First-principles data

ωB97X-D3(BJ) gives gaseous WO2(OMe)2⁺ (doublet, cation of: dimethoxodioxotungsten) a highest net Hirshfeld spin carried by any one O atom bonded only to the central W of 0.87 and an integrated Hirshfeld spin density on each methoxo ligand of 0.